Computed values

DFT (PBEsol) run on intermetallic PtPd2Ag6 in C2/m, No. 12 finished: bulk modulus = 151 GPa
DFT-LDA run on intermetallic Y3Ir2Pd in Cmmm, No. 65 finished: density of states within about 0.4 eV of the Fermi level = 0.468 states/eV per atom
HSE06+D3 run on GaInSTe in R3m, No. 160, sheet, 1 layer thick finished: theoretical band gap = 2.35 eV
HSE06+D3(BJ) run on HfVS2Se2 in Pm, sheet, 2 layers (remark: doubtful) finished: work function = 6.25 eV
HISS run on intermetallic BaCuBi(11-20) surface in P-6m2, No. 187, d_slab = 9.3 Å (remark: doubtful: it includes the strain energy of another functional's geometry) finished: surface energy = 0.63 J/m2
v2-sregTM run on intermetallic RhPt3(111) surface in Pm-3m, No. 221, d_slab = 6.7 Å finished: density of states within about 0.2 eV of the Fermi level = 2.187 states/eV per atom
optB86b-vdW run on intermetallic La6AlBi in P4/mmm, No. 123, Ga_Al, substitution level 1/4 finished: density of states within about 0.4 eV of the Fermi level = 1.265 states/eV per atom
r2SCAN+SOC run on intermetallic Sr7Ag3 in P63mc, No. 186, Li_Ag, doped with 16.7% lithium finished: density of states within about 0.4 eV of the Fermi level = 0.896 states/eV per atom
r2SCAN meta-GGA run on anti-ThCr2Si2-type BiGd2O2(100) surface, d_slab = 3.9 Å finished: largest spin moment on one atom = 6.891 μB
r2SCAN+SOC run on intermetallic Mg2TiSn in P4/mmm, No. 123, neutral Ti_Mg, 32-atom supercell, referenced to the pure elements (remark: doubtful: it includes the strain energy of another functional's geometry) finished: defect formation energy = -0.06 eV
OFR2 run on ordered Sn0.5Ge0.5Te in Pmc21, No. 26 (remark: doubtful: it includes the strain energy of another functional's geometry) finished: energy of formation = -0.12 eV/atom
r2SCAN meta-GGA run on intermetallic BaIr2Ga3 in Cmcm, No. 63 finished: lattice constant a = 10.65 Å, lattice constant b = 7.765 Å, lattice constant c = 5.688 Å
DD-r2SCANH run on zircon-type hafnium(IV) silicate, Au_Si, substitution level 1/6 finished: theoretical widest gap near the Fermi level = 2.628 eV, theoretical gap between filled and empty levels = 2.460 eV, net spin moment of the cell = 1 μB, largest spin moment on one atom = 0.316 μB; vs experiment: undoped HfSiO4 (amorphous): band gap 6.0 eV
r2SCAN meta-GGA run on YScCu2 in P4/mmm, (110) surface, 4.7 Å film (remark: doubtful) finished: density of states within about 0.2 eV of the Fermi level = 1.013 states/eV per atom
HSE06 hybrid DFT run on Ba4Zn2BiSb3 in Cm finished: energy of mixing from Ba2ZnBi2 and Ba2ZnSb2 in the Cmc21 structure = 0.050 meV/atom
DFT-LDA run on Sc2SbSe in R-3m, No. 166 finished: density of states within about 0.4 eV of the Fermi level = 0.493 states/eV per atom
DFT (PBEsol) run on InSrB2O6 in R-3, No. 148, neutral O_i, 40-atom supercell, referenced to the pure elements finished: defect formation energy = 1.16 eV
DFT (PBEsol) run on ε1-Cu3Ge in Pmmn finished: volume = 12.3 Å³/atom
r2SCAN meta-GGA run on intermetallic Mg3WRh4(100) surface in I4/mmm, No. 139, d_slab = 6.5 Å finished: density of states within about 0.2 eV of the Fermi level = 0.537 states/eV per atom
DFT-LDA run on Bi2Si3O9 in P63/m finished: theoretical widest gap near the Fermi level = 3.543 eV, theoretical gap between filled and empty levels = 3.543 eV
r2SCAN meta-GGA run on lithium chromium selenide LiCrSe2 in R-3m, No. 166, (11-20) face, d_slab = 11.0 Å finished: net moment = 0.75 μB/atom
BEEF-vdW run on Al4NP3(11-20) surface in R3m, No. 160, d_slab = 3.7 Å finished: ionization energy = 6.17 eV
r2SCAN+D3(BJ) run on Pd4Te3SeI8 in Cm, No. 8 finished: energy of mixing from PdTeI2 and PdSeI2 in the P21/m structure = -7.455 meV/atom
HSE06 hybrid DFT run on scandium indium gallium nitride Sc4InGaN2 in P-6m2, No. 187 finished: density of states within about 0.2 eV of the Fermi level = 0.414 states/eV per atom